{"formula": "tetragonal SrPdAuAl2", "sg": "P4/nmm", "xc": "r2SCAN", "Fermi-level DOS projected onto Sr 4d orbitals (per eV per Sr atom)": 0.63, "Fermi-level DOS projected onto Pd 4d orbitals (per eV per Pd atom)": 0.20, "Fermi-level DOS projected onto Au 5d orbitals (per eV per Au atom)": 0.094, "Fermi-level DOS projected onto Al 3p orbitals (per eV per Al atom)": 0.65}
{"formula": "FrIrO3", "sg": "P63/mmc", "xc": "r2SCAN", "theoretical band gap E_g [eV]": 0.00}